Calculated properties

Co2 Rh3 Ru7 (P-62m, #189) was studied in PBE (remark: doubtful: it includes the strain energy of another functional's geometry), where its mixing energy relative to RhCo₃ and RhRu₃ in the P-6m2 structure equals 56.17 meV/atom.
Co4 Rh3 Ru5 (C2, #5) was studied in LAK (remark: doubtful: it includes the strain energy of another functional's geometry), where its mixing energy relative to RhCo₃ and RhRu₃ in the P-6m2 structure equals 128.2 meV/atom.